Calculated properties

BEEF-vdW, on RPBE's structures gives the γ-brass Cu9Al4(110) surface an adsorption energy of S by BEEF-vdW of -1.75 eV.

r²SCAN gives the (103) surface plane of tetragonal HoRh2Si2 (holmium rhodium silicide) [I4/mmm] a surface energy of 1.76 J/m².